Calculated properties

1. Ba4Bi2Te (I-42d), (312) surface: r²SCAN+rVV10 surface energy 0.64 J/m²
2. Y3Ni8Ge8 (I4/mmm), (001) surface, no spin: r²SCAN surface energy 1.46 J/m²